DFT results

amorphous InGaZnO4, O atom (bonded to 1 Ga and 2 Zn; 3.00 Å from the defect) at an O vacancy holding one H (charge +1; as H on metal; the missing O was bonded to 1 In, 1 Ga and 2 Zn; nearest metals Zn at 2.1 Å, Ga at 2.1 Å, In at 2.1 Å, Zn at 2.3 Å and Zn at 3.3 Å); HSE06 on r2SCAN geometries (remark: such values missed their lab check; a learned potential made the glass; the sign means little, as η is near 1); ¹⁷O quadrupole coupling C_Q (eQV_zz/h): -3.64 MHz